amorphous indium gallium zinc oxide with an atomic ratio of In:Ga:Zn = 1:3:2, Zn atom (bonded to 4 O at 1.88 to 2.09 Å), defect-free, quenched sample 2
functional: r2SCAN with semicore states
remark: such values missed their lab check; a learned potential made the glass; the sign means little, as η is near 1
quadrupole coupling C_Q of ⁶⁷Zn: 24.2 MHz

H-terminated Si(110), neutral In atom on Si's site, 1.25 nm² cell
functional: r2SCAN+rVV10
Hirshfeld charge of the In atom (in the top atomic layer): 0.16 e
Hirshfeld charge of the In atom (in the second atomic layer): 0.10 e
Hirshfeld charge of the In atom (in the third atomic layer): 0.09 e
Hirshfeld charge of the In atom (in the fourth atomic layer): 0.08 e
Hirshfeld charge of the In atom (in the sixth atomic layer): 0.08 e
Hirshfeld charge of the In atom (in the top atomic layer, without that site's H): 0.21 e

O diffusion into the Si-terminated NbSi<sub>2</sub>(10-12) surface, the most weakly bound atom of an adsorbed layer of 4.9 O atoms/nm² (5 per cell), with the others left on the surface, from its most stable site on the surface to that up to 2.15 Å deep
functional: r2SCAN+rVV10 on rescaled rev-vdW-DF2 geometries
remark: not checked against measurements; a lower route may have been missed; the saddle leads to a state with another adatom moved
overall barrier (without zero-point energy): 2.06 eV

the gas-phase dissociation Ru(Me-amd)⁻ → Ru⁻ + Me-amd, Me-amd: N,N'-dimethylacetamidinato
functional: ωB97M-V//ωB97X-D3(BJ)
remark: not checked against measurements; an atom's spin-orbit lowering may be too small
dissociation energy at 0 K: 2.48 eV